Computed values

Q: What does SevenNet-0 (machine-learned potential) give for Ga2Zr6SO (Fm-3m)?
A: The shear modulus (Hill average) is 45.39 GPa, the Young's modulus (Hill average) is 123.3 GPa, the elastic constant C11 is 324.5 GPa, the elastic constant C12 is 55.09 GPa, the elastic constant C44 is 17.28 GPa and the Poisson's ratio (Hill average) is 0.358.

Q: What does SevenNet-l3i5 (machine-learned potential) give for MoP$_2$ (molybdenum diphosphide) (Cmc2$_1$)?
A: The shear modulus (Hill average) is 61.68 GPa, the Young's modulus (Hill average) is 164.8 GPa, the energy relative to the C2/m structure is 22.93 meV/atom, the Poisson's ratio (Hill average) is 0.336, the longitudinal speed of sound in a polycrystal is 6.525 km/s and the transverse speed of sound in a polycrystal is 3.245 km/s.